compound & space group & case & method & remark & result \\
\hline
Pt2P3N & P21 & -3% uniaxial strain along [010] & r2SCAN meta-GGA & - & lattice parameter a 5.567 Å; length of lattice vector b 5.371 Å; c-axis lattice parameter 5.603 Å; volumetric mass density 9.856 g/cm^3; mean nearest-neighbor separation 2.023 Å; smallest first-neighbour distance of platinum 2.269 Å \\
Cd5SSe3Te & No. 160 & - & PET-MAD-S 1.6 (machine-learned potential) & without LO-TO splitting & highest optical phonon frequency at Γ 271 cm-1 \\
ZrMn2Ti3Nb3Au3 & No. 35 & - & r2SCAN meta-GGA & - & cell volume per atom 17.2 Å^3/atom \\
Ga4P3As & No. 215 & - & PBEsol+D3(BJ) & - & calculated minimum direct band gap 1.226 eV \\
NbWTiC3 & No. 38 & - & PET-MAD-S 1.6 (machine-learned potential) & - & softest optical mode frequency at q = 0 (negative if unstable) 109.4 cm-1 \\
Hg4S2SeTe & No. 8 & - & DFT (PBEsol) & - & ΔHf -0.16 eV/atom \\
Li2HfZn3 & No. 123 & - & mBEEF & doubtful: the cell isn't fully relaxed & electronic DOS in a window of about ±0.2 eV centered on the Fermi energy 0.476 states/eV per atom \\
alpha-oxygen (O) & - & under an applied pressure of 6 GPa & r²SCAN+D3(BJ) & - & cell volume per atom 12.1 Å^3/atom \\
TiZnIn2 & P4/mmm & on the lattice of ScZnIn2 & WC & doubtful: differences from other cells or methods may come from unequal k-meshes, smearings or other settings; without LO-TO splitting & highest optical phonon frequency at Γ 204 cm-1 \\
CaGeTe2 & No. 1 & - & DFT (PBEsol) & - & cell volume per atom 29.4 Å^3/atom \\
Hf2SnS3Se3 & P3m1 & - & rVV10 & - & softest optical mode frequency at q = 0 (negative if unstable) 18.73 cm-1 \\
Ti2Co & No. 139 & under an applied pressure of 8 GPa & rev-vdW-DF2 & - & softest optical mode frequency at q = 0 (negative if unstable) 201.2 cm-1 \\
tetragonal Heusler FeRh2Sn & - & - & SevenNet-0 (machine-learned potential) & not the ground state & cell volume per atom 15.2 Å^3/atom \\
Ti4C5 & No. 87 & with the lattice vectors of Ti4O5 & GFN1-xTB (tight binding) & without LO-TO splitting & highest optical phonon frequency at Γ 591 cm-1 \\
MgIrZn & No. 74 & - & DFT-LDA & - & electronic DOS in a window of about ±0.2 eV centered on the Fermi energy 0.545 states/eV per atom \\
LaRh2Zn3 & No. 191 & uniaxially strained by +1% along [1-100] & HSE06 hybrid DFT & - & softest optical mode frequency at q = 0 (negative if unstable) 86.62 cm-1 \\